First-principles data

With mBEEF, we obtain for Pd6ScLa in P4/mmm, #123 a near-Fermi-level density of states (DOS, window half-width ≈ 0.4 eV) of 0.512 states/eV per atom.